DFT results

A (100)-oriented surface of MgGaAs in C2 (film 3.7 angstroms in thickness) was studied in DFT (PBEsol), where its surface energy equals 0.5 J/m2.
Within HISS, a (100)-oriented surface of ScAgGa in Immm (film 8.9 angstroms in thickness) (remark: doubtful: it includes the strain energy of another functional's geometry) is found to have a surface energy of 1.5 J/m2.
A (11$\bar{2}$0)-oriented surface of FrLuS$_{2}$ in P6$_{3}$/mmc (film 7.9 angstroms in thickness) was studied in DFT (r2SCAN), where its surface energy equals 0.5 J/m2.
Within hybrid DFT (HSE06), a (110)-oriented surface of ScNi in Pm$\bar{3}$m (film 17.7 angstroms in thickness) (remark: doubtful: it includes the strain energy of another functional's geometry) is found to have a surface energy of 1.4 J/m2.
A (110)-oriented surface of MnRhCoSi in F$\bar{4}$3m (film 8.1 angstroms in thickness) was studied in DFT (r2SCAN) (remark: doubtful: it includes the strain energy of another functional's geometry), where its surface energy equals 2.1 J/m2.
The (100) surface of Ti2Ni2Al in P4/mbm (10.1 Å film) was studied in MS-B86bl (remark: doubtful: it includes the strain energy of another functional's geometry), where its surface energy equals 2.5 J/m2.
Within optPBE-vdW, the (010) surface of BaV2O6 in P21/c (10.6 Å film) (remark: doubtful: it includes the strain energy of another functional's geometry) is found to have a surface energy of 0.7 J/m2.
A (101)-oriented surface of Hf$_{3}$RhCo$_{2}$ in P4/mmm (film 11.9 angstroms in thickness) was studied in hybrid DFT (HSE06) (remark: doubtful: it includes the strain energy of another functional's geometry), where its surface energy equals 2.4 J/m2.
Within GAM, a (010)-oriented surface of BaRu$_{2}$Ge$_{2}$ in Fddd (film 10.5 angstroms in thickness) (remark: doubtful: it includes the strain energy of another functional's geometry) is found to have a surface energy of 1.2 J/m2.
A (110)-oriented surface of Mg$_{3}$Gd in Fm$\bar{3}$m (film 7.7 angstroms in thickness) was studied in DFT (PBEsol) (remark: not the ground state), where its surface energy equals 1.0 J/m2.
A (110)-oriented surface of RuCoGaGe in F$\bar{4}$3m (film 6.2 angstroms in thickness) was studied in r²SCAN+rVV10, where its surface energy equals 1.6 J/m2.
The (001) surface of TiIrGe in Pnma (11.0 Å film) was studied in DFT (r2SCAN), where its surface energy equals 2.2 J/m2.
Within DFT (PBEsol), the (110) surface of Zr2TiNbN4 in P4mm (4.4 Å film) is found to have a surface energy of 1.5 J/m2.
Within r²SCAN+rVV10, a (001)-oriented surface of scheelite-type BaMoO$_{4}$ in I4$_{1}$/a (film 6.3 angstroms in thickness) is found to have a surface energy of 0.5 J/m2.
A (001)-oriented surface of Nb$_{6}$Mo$_{5}$Ge in Immm (film 20.3 angstroms in thickness) was studied in PET-OMat-S (machine-learned potential), where its surface energy equals 2.7 J/m2.
Within SevenNet-0+D3(BJ) (machine-learned potential), a (11$\bar{2}$0)-oriented surface of InAlAsSb in R3m (film 6.5 angstroms in thickness) is found to have a surface energy of 0.6 J/m2.